Computed values

NbW3Se8 (Pm) by r²SCAN+D3(BJ) => mass per unit volume 8.383 g cm⁻³, average nearest-neighbour interatomic distance 2.551 Å, unit-cell parameter a 5.999 Å, b 3.322 Å, unit-cell edge length c 12.73 Å, β (conventional cell) 94.92 °
tetracesium lead hexabromide (#167), on the lattice of Cs4PbI6 by HSE06@PBE => calculated E_g (direct) 4.624 eV
Fe2CoPdB2 (Cm), on the lattice of Fe2CoNiB2 by GGA-PBEsol => average nearest-neighbour interatomic distance 2.066 Å, avg. NN distance at the Pd site (15 neighbors) 2.456 Å
lithium indium ditelluride (#160), +1% biaxial strain in the (0001) plane by GGA-PBEsol => ε_⊥ (normal to the (0001) plane) -0.809 %